According to DFT-HSE06, a neutral O vacancy (site 5 of 10) in Lu4AlNbO10 (Cc) (32-atom cell) has a calculated maximum gap around the Fermi energy of 2.651 eV and a calculated highest occupied to lowest unoccupied eigenvalue gap of 2.380 eV.
According to HSE06@PBE, an In substitutional on Al in AlAsGaP (Pmm2) (1 of 8 replaced) has a calculated maximum gap around the Fermi energy of 1.887 eV and a calculated highest occupied to lowest unoccupied eigenvalue gap of 1.887 eV.
At the WC level, the indium antimonide-I (110) surface (13.8 Å thin film) shows an ionization potential of 4.42 eV. In the lab, it shows an ionisation energy of 4.77 eV (single crystal, (110) face, photoelectric threshold).
At the DFT-PBE level, a neutral Al vacancy defect (next to 2 Al, 2 Ga and 8 Ti) in Al3GaTi4 (Cmmm) (32-atom supercell, referenced to the pure elements) (remark: doubtful: it includes the strain energy of another functional's geometry) shows an E_f of 2.38 eV.
At the PET-OMAD-S (machine-learned potential) level, the CHf3N2 (100) surface (C2/m) (14.6 Å thin film) shows a γ_surf of 3.54 J/m^2.
According to DFT (LDA), an atomically thin sheet of MoSeTe (P3m1) (2L) (remark: doubtful) has an ionization potential of 5.52 eV.
At the r2SCAN+rVV10 level, CoC2N2S2 (C2/m) shows a mean interlayer spacing ⟨d⟩ of 5.702 Å.
According to DFT-r2SCAN, a Cu substitutional on Zn (site 3 of 5) in CdSe5TeZn5 (Cm) (20% Cu doping) has a cell parameter a of 15.19 Å, a b lattice parameter of 4.050 Å, a lattice parameter c of 9.805 Å, an average nearest-neighbor distance at the 4-coordinate dopant site of 2.420 Å and a volumetric strain based on volume per atom of -1.973 %.
According to PET-OMat-S (machine-learned potential), AlGaPSb (R3m) has an elastic stiffness constant C44 of 28.79 GPa.
According to HSE06@PBE, aluminum nitride (P-6m2) has a calculated energy gap of 3.00 eV. When AlN (P63mc) is measured, the band gap is 6.28 eV.
At the DFT-PBEsol level, a neutral F vacancy defect in Ba2BrClF2 (P4mm) (supercell size: 24 atoms) shows a net magnetic moment of the simulation cell (spin only) of 0.999 μ_B and a maximum site-projected spin moment of 0.033 μ_B.
At the DFT-PBE level, the Sb4SeTe5 (010) surface (C2/m) (4.2 Å thin film) (remark: doubtful: it includes the strain energy of another functional's geometry) shows a γ_surf of 0.24 J/m^2.
According to PBE+D3(BJ), an atomically thin sheet of CuO2Sn (P4mm) (number of layers: 1) has a nearest-neighbor distance averaged over all atoms of 2.023 Å, a vertical distance between the top and bottom atoms of 1.567 Å and a cell parameter a of 3.821 Å.
According to r2SCAN+D3(BJ), a neutral Ti vacancy defect in HfSe4Ti (P-3m1) (24-atom supercell, referenced to the pure elements) has an E_f of 6.64 eV.
According to DFT-r2SCAN, the (110) surface of LiPd2Sn (Fm-3m) (4.4 Å film) has a nearest-neighbor distance averaged over all atoms of 2.680 Å, an extent of the slab's atomic coordinates along the surface normal of 2.922 Å and a min. internuclear distance of 2.672 Å.
According to DFT-r2SCAN, the strontium hexaboride (110) surface (Pm-3m) (14.8 Å thin film) has a nearest-neighbor distance averaged over all atoms of 1.881 Å, an extent of the slab's atomic coordinates along the surface normal of 13.55 Å and a min. internuclear distance of 1.610 Å.
At the DFT-PBEsol level, Cl4Cs2InLi (P4mm) shows a cell parameter a of 4.887 Å and a lattice parameter c of 11.42 Å.
According to AM05, a (100) film of RhCo (about 8 Å thick ({0001} on the underlying hexagonal axes), with Ni for the outermost Co) has a vacuum work function of 4.98 eV.
According to DFT-r2SCAN, a neutral O vacancy defect (site 3 of 4) in monazite-type bismuth arsenate (supercell size: 24 atoms) has an average outward breathing displacement of the defect's nearest neighbours of -0.223 Å and a largest displacement of a host atom of 0.236 Å.
According to DFT-PBEsol, the AlCo2Ta (110) surface (P4/mmm) (9.8 Å thin film) has a calculated energy gap of 0.00 eV.
According to SevenNet-0 (machine-learned potential), CrFeAs (P4/nmm) (remark: doubtful: it relaxed to a cell whose proportions differ from the given one's by over 8%) has a V/N of 13.3 Å3/atom.
According to DFT (LDA), the Co2GeSi (001) surface (P21) (9.0 Å thin film) has a vacuum work function of 4.63 eV.
According to PBE+D3(BJ), a sheet of NbSnS2Se2 (Pm) (1 layer) has a vacuum work function of 5.37 eV.
According to r2SCAN+D4, a neutral O vacancy defect (next to 2 Sb and 1 Zn) in zinc antimonite (P42/mbc) (supercell size: 28 atoms) has a calculated maximum gap around the Fermi energy of 1.316 eV and a calculated highest occupied to lowest unoccupied eigenvalue gap of 1.316 eV.
At the DFT-PBEsol level, the (010) surface of Li3AuS2 (Ibam) (11.2 Å film) shows a calculated E_g^dir of 2.061 eV.
At the PBE+D3(BJ) level, indium monosulfide (C2/m) (with +1% equibiaxial strain applied parallel to (001)) shows a cell parameter a of 11.77 Å, a b lattice parameter of 4.013 Å and a lattice parameter c of 4.152 Å.
At the DFT-r2SCAN level, a Ca substitutional on Li (next to 4 Bi and 4 Li) in cubic lithium bismuthide (1 of 24 replaced) (remark: doubtful) shows a ΔE_sub of 0.85 eV.
According to DFT-PBE, scheelite-type zirconium germanate (remark: doubtful: it includes the strain energy of another functional's geometry) has a ΔE_f of -2.50 eV/atom.
At the DFT-r2SCAN level, a La substitutional on Ca in MgCu2-type Al2Ca (25% La doping) shows a DOS within ~0.4 eV of E_F of 0.482 states/eV per atom.
At the HSEsol level, a P substitutional on O in titanium dioxide (P3121) (1 of 18 replaced) shows a calculated maximum gap around the Fermi energy of 2.031 eV, a calculated highest occupied to lowest unoccupied eigenvalue gap of 2.031 eV, a net magnetic moment of the simulation cell (spin only) of 1 μ_B and a maximum site-projected spin moment of 0.405 μ_B. As measured, undoped TiO2 (phase not stated) has a band gap of 3.2 eV (bulk).
At the DFT-PBE level, the L10 AuNi (110) surface (4.2 Å thin film) shows a vacuum work function of 5.23 eV.
According to DFT-r2SCAN, MgS3Te3Zn5 (P31m) (remark: doubtful) has an average high-frequency dielectric constant of 6.279 and a polarization-averaged long-wavelength refractive index of 2.506.